{"compound": "amorphous form of InGaZnO4", "system": "O atom (neighbours Zn at 1.95 Å (which has 5 O), Ga at 2.06 Å (5 O), In at 2.10 Å (5 O), In at 2.21 Å (6 O); 2.57 Å from the defect) at an O vacancy with one H 2.9 Å away (charge 0; as H on metal; the missing O was bonded to 3 In and 1 Ga; the metals nearest to the vacant site are In at 1.8 Å, In at 2.2 Å, Ga at 2.2 Å, In at 3.4 Å and In at 3.6 Å)", "method": "DFT (r2SCAN)", "remark": "not checked against measurements; a learned potential made the glass; it may ionize in a larger cell; this form is never the stable one in HSE06", "oxygen-17 isotropic hyperfine coupling (HFC) [MHz]": -30.3, "smallest-magnitude ¹⁷O A-tensor principal component [MHz]": -20.6, "¹⁷O hyperfine principal value (intermediate in magnitude) [MHz]": -21.1, "principal ¹⁷O HFCC (largest in magnitude) [MHz]": -49.2}
{"compound": "amorphous In-Ga-Zn oxide (In:Ga:Zn = 1:3:6)", "system": "O atom (neighbours Zn at 1.95 Å (which has 4 O), Zn at 2.00 Å (4 O), Zn at 2.11 Å (4 O), In at 2.52 Å (4 O); 4.33 Å from the defect) at an O vacancy holding one H (charge 0; as H on metal; the missing O was bonded to 1 In, 1 Ga and 2 Zn; nearest metals Ga at 1.9 Å, Zn at 2.0 Å, Zn at 2.3 Å, In at 2.8 Å and Ga at 3.6 Å)", "method": "LAK on r2SCAN geometries", "remark": "not checked against measurements; a learned potential made the glass; it may ionize in a larger cell; this form is never the stable one in HSE06", "oxygen-17 isotropic hyperfine coupling (HFC) [MHz]": -150, "smallest-magnitude ¹⁷O A-tensor principal component [MHz]": -137, "¹⁷O hyperfine principal value (intermediate in magnitude) [MHz]": -138, "principal ¹⁷O HFCC (largest in magnitude) [MHz]": -176}
{"compound": "a-InZnO (In:Zn = 1:2)", "system": "O atom (neighbours Zn at 1.95 Å (which has 5 O), Zn at 1.97 Å (4 O), Zn at 2.00 Å (5 O), In at 2.14 Å (6 O); 3.02 Å from the defect) at an O vacancy with one H 2.7 Å away (charge 0; as H on metal; the missing O was bonded to 1 In and 3 Zn; the metals nearest to the vacant site are Zn at 1.8 Å, Zn at 1.9 Å, Zn at 1.9 Å, In at 2.6 Å and In at 2.9 Å)", "method": "LAK on r2SCAN geometries", "remark": "not checked against measurements; a learned potential made the glass; it may ionize in a larger cell; this form is never the stable one in HSE06", "oxygen-17 isotropic hyperfine coupling (HFC) [MHz]": -32.4, "smallest-magnitude ¹⁷O A-tensor principal component [MHz]": -25.9, "¹⁷O hyperfine principal value (intermediate in magnitude) [MHz]": -26.0, "principal ¹⁷O HFCC (largest in magnitude) [MHz]": -45.4}
{"compound": "a-InGaO (In:Ga = 1:2)", "system": "O atom (neighbours Ga at 1.87 Å (which has 4 O), Ga at 1.89 Å (3 O), Ga at 1.92 Å (5 O); 3.05 Å from the defect) at an O vacancy with one H 2.5 Å away (charge 0; as H on metal; the missing O was bonded to 1 In and 3 Ga; the metals nearest to the vacant site are Ga at 1.8 Å, Ga at 2.0 Å, Ga at 2.3 Å, In at 2.6 Å and Ga at 3.2 Å)", "method": "LAK on r2SCAN geometries", "remark": "not checked against measurements; a learned potential made the glass; this form is never the stable one in HSE06", "oxygen-17 isotropic hyperfine coupling (HFC) [MHz]": -43.1, "smallest-magnitude ¹⁷O A-tensor principal component [MHz]": -34.7, "¹⁷O hyperfine principal value (intermediate in magnitude) [MHz]": -34.9, "principal ¹⁷O HFCC (largest in magnitude) [MHz]": -59.6}
{"compound": "amorphous form of Ga2O3", "system": "O atom (neighbours Ga at 1.89 Å (which has 3 O), Ga at 1.89 Å (4 O), Ga at 1.97 Å (5 O); 2.98 Å from the defect) at an O vacancy holding one H (charge 0; as H on metal; the missing O was bonded to 3 Ga; nearest metals Ga at 1.8 Å, Ga at 2.3 Å, Ga at 2.8 Å, Ga at 3.1 Å and Ga at 3.6 Å)", "method": "DFT (r2SCAN)", "remark": "not checked against measurements; a learned potential made the glass; this form is never the stable one in HSE06", "oxygen-17 isotropic hyperfine coupling (HFC) [MHz]": -72.0, "smallest-magnitude ¹⁷O A-tensor principal component [MHz]": -57.0, "¹⁷O hyperfine principal value (intermediate in magnitude) [MHz]": -57.0, "principal ¹⁷O HFCC (largest in magnitude) [MHz]": -101}
{"compound": "a-GaZnO (Ga:Zn = 5:1)", "system": "O atom (neighbours Ga at 1.89 Å (which has 5 O), Ga at 1.91 Å (3 O), Ga at 2.03 Å (5 O), Zn at 2.38 Å (5 O); 2.5 Å from the defect) at an O vacancy with two H 2.3 and 2.4 Å away (charge +1; as H2; the missing O was bonded to 3 Ga; the metals nearest to the vacant site are Ga at 1.7 Å, Ga at 2.6 Å, Ga at 2.8 Å, Ga at 2.9 Å and Ga at 3.4 Å)", "method": "HSE06 on r2SCAN geometries", "remark": "not checked against measurements; a learned potential made the glass; this form is never the stable one in HSE06", "oxygen-17 isotropic hyperfine coupling (HFC) [MHz]": -65.7, "smallest-magnitude ¹⁷O A-tensor principal component [MHz]": -55.3, "¹⁷O hyperfine principal value (intermediate in magnitude) [MHz]": -56.1, "principal ¹⁷O HFCC (largest in magnitude) [MHz]": -85.6}
{"compound": "In-Ga-Zn oxide (amorphous, 2:3:1 metal atomic ratio)", "system": "O atom (neighbours Ga at 1.86 Å (which has 4 O), Ga at 1.87 Å (3 O), In at 2.35 Å (5 O); 3.45 Å from the defect) at an O vacancy holding one H (charge 0; as H on metal; the missing O was bonded to 3 In; nearest metals In at 2.0 Å, In at 2.1 Å, Ga at 2.4 Å, In at 2.6 Å and Ga at 3.1 Å)", "method": "DFT (r2SCAN)", "remark": "not checked against measurements; a learned potential made the glass; it may ionize in a larger cell; this form is never the stable one in HSE06", "oxygen-17 isotropic hyperfine coupling (HFC) [MHz]": -50.7, "smallest-magnitude ¹⁷O A-tensor principal component [MHz]": -32.3, "¹⁷O hyperfine principal value (intermediate in magnitude) [MHz]": -32.8, "principal ¹⁷O HFCC (largest in magnitude) [MHz]": -87.2}
{"compound": "amorphous In-Ga-Zn oxide (In:Ga:Zn = 1:2:1)", "system": "O atom (neighbours Ga at 1.93 Å (which has 4 O), Ga at 1.97 Å (4 O), In at 2.34 Å (5 O), In at 2.36 Å (6 O); 3.12 Å from the defect) at an O vacancy holding one H (charge 0; as H on metal; the missing O was bonded to 1 In, 1 Ga and 1 Zn; nearest metals Zn at 1.7 Å, Ga at 2.0 Å, In at 2.6 Å, Ga at 3.1 Å and Ga at 3.3 Å)", "method": "LAK on r2SCAN geometries", "remark": "not checked against measurements; a learned potential made the glass; it may ionize in a larger cell; this form is never the stable one in HSE06", "oxygen-17 isotropic hyperfine coupling (HFC) [MHz]": -47.4, "smallest-magnitude ¹⁷O A-tensor principal component [MHz]": -39.5, "¹⁷O hyperfine principal value (intermediate in magnitude) [MHz]": -39.9, "principal ¹⁷O HFCC (largest in magnitude) [MHz]": -62.7}